RPBE//r2SCAN+rVV10 run on Ru(0001), with a quarter layer of O in hcp hollows (2×2), reaction H2 → H* + H* (dissociative adsorption), 1.01 nm² cell (remark: r2SCAN+rVV10 missed its lab check on barriers) finished: Ea (relative to the adsorbed state) = 0.12 eV, energy of the transition state above the separated reactants = -0.13 eV, reverse barrier = 0.09 eV
ωB97M-V without VV10//ωB97X-D3(BJ) run on gaseous OsOF3, name: trifluorooxoosmium (remark: not checked against measurements) finished: average static electronic dipole polarizability = 6.39 Å3